Computed values

V2Sn3S7Se3 [P3m1]; PBEsol+DMFT; theoretical energy gap: 0.00 eV
KSrMgIn [F-43m]; HSE; theoretical energy gap: 0.00 eV
YFe2GeSi [I4mm], +1.5% isotropic strain within the (001) plane; HSE (remark: doubtful: it relaxed to a cell whose proportions differ from the given one's by over 8%); theoretical energy gap: 0.00 eV
Y4InAl2N7 [R3m], lattice parameters set to Sc4InAl2N7 values; GGA-PBEsol; theoretical energy gap: 0.39 eV